Simulation summary

(01-12) face of α-AlF3 after addition of one AlF3 formula unit, added Al atom (originally bonded to 5 F) carrying 3 dmae (the surface has 3 F fewer; dmae = 2-dimethylaminoethoxide), simulation cell with a 1.92 nm² cross-section parallel to the surface
functional: r²SCAN+rVV10
net Bader charge on the Al atom: 2.61 e
Σq_Bader over the ligands: -2.39 e
Δz(Al), outward positive: -0.05 Å
length of the shortest bond between Al and a surface atom: 1.91 Å
number of remaining Al–surface bonds: 1